Calculated properties

## MgZnS2 (P3m1), at 2 GPa
DFT-PBEsol results
volume per atom: 20 Å^3/atom

## LaPdSiN (P4/nmm)
DFT (r2SCAN) results
volume per atom: 17 Å^3/atom

## Rh10NiPt (I4/mmm)
r²SCAN+rVV10 results
volume per atom: 14 Å^3/atom

## Zn2OSe (P3m1), under an applied pressure of 1 GPa
hybrid DFT (HSE06) results
volume per atom: 17 Å^3/atom